Simulation summary

According to HSE06+SOC, Bi2S3 (C2/m, No. 12) has a thermopower of the undoped material at 300 K assuming DOS-proportional scattering of -979 μV K⁻¹, a thermopower of the undoped material at 600 K assuming DOS-proportional scattering of -509 μV K⁻¹ and a thermopower of the undoped material at 900 K assuming DOS-proportional scattering of -347 μV K⁻¹.
At the r²SCAN+U level, HfTaVO6 (P42nm, No. 102) (remark: without LO-TO splitting) shows a maximum zone-center phonon frequency (no LO-TO splitting) of 838 cm-1.
According to r²SCAN+rVV10, Sr2GaSiP (P21/m, No. 11) has a root mean square displacement (RMSD) of Sr along the crystallographic a axis at 298 K of 0.127 Å, a square root of the b-axis mean-square displacement of Sr at 298 K of 0.102 Å, a √⟨u_c²⟩ of Sr at 298 K of 0.106 Å, a root mean square displacement (RMSD) of Ga along the crystallographic a axis at 298 K of 0.102 Å, a square root of the b-axis mean-square displacement of Ga at 298 K of 0.101 Å and a √⟨u_c²⟩ of Ga at 298 K of 0.110 Å.
At the DFT-HSE06 level, LaYO2(CN2) (P3m1) shows a high-frequency relative permittivity of 3.71, a RI of 1.93, a refractive index anisotropy (Δn) of 0.285, a below-gap reflectance of 0.100 and a high-frequency polarizability α∞ of 12.1 Å³ per formula unit.